Calculated properties

Task: estimate the r2SCAN+U result for Ca₃Co(SeO₃)₄ in I4₁/a.
Answer: modulus of rigidity (G) 15 GPa and Young's modulus 41 GPa

Task: estimate the r2SCAN+rVV10 result for Na₂AsSe₂S in C2/m.
Answer: volumetric mass density 3.38 g cm⁻³, E_hull (compound itself excluded from the hull) 33 meV per atom and cohesive energy 3.08 eV/atom

Task: estimate the DFT-HSE06 result for AgCuZnSiTe4 in I-4.
Answer: average volume per atom 28.4 Å^3/atom

Task: estimate the r2SCAN+rVV10 result for ordered Ge₀.₂₅Si₀.₇₅ in Pmma.
Answer: compression modulus 92 GPa

Task: estimate the r2SCAN+rVV10 result for Sb₄(AsN₂)(N₃)₁₁ in P1.
Answer: net spin moment 0.00 Bohr magnetons per atom

Q: What does DFT-r2SCAN give for Fe₂Pd₅Pt₂ in C2/m?
A: The volumetric mass density is 13.11 g cm⁻³, the E_hull (compound itself excluded from the hull) is -7 meV per atom, the cohesive energy is 4.78 eV/atom and the DOS(E_F) is 0.47 per eV per atom.

Task: estimate the DFT-HSE06 result for tetragonal perovskite PbVO₃.
Answer: calculated E_gap 3.28 eV

Q: What does DFT-r2SCAN give for Ni2ZrSb in Pnma?
A: The volumetric mass density is 8.42 g cm⁻³, the E_hull (compound itself excluded from the hull) is 210 meV per atom, the cohesive energy is 4.79 eV/atom and the DOS(E_F) is 0.65 per eV per atom.

Task: estimate the DFT-HSE06 result for Cu₂ZnSiTe₄ in Pmn2₁.
Answer: calculated E_gap 1.17 eV
Experimentally, Cu2ZnSiTe4 (tetragonal, I-42m) has a band gap of 1.47 eV.

Task: estimate the DFT-r2SCAN result for Y₄RhSe₃(100) in I4/mmm.
Answer: γ_surf 0.61 J/m^2

Task: estimate the DFT-HSE06 result for YInS₂ in R3̄m.
Answer: net spin moment 0.00 Bohr magnetons per atom

Task: estimate the G₀W₀@r2SCAN, before the exciton result for Dy(IO3)3 in P21/c (remark: 4f levels left out).
Answer: calculated fundamental gap from G0W0 without electron–hole interaction 5.72 eV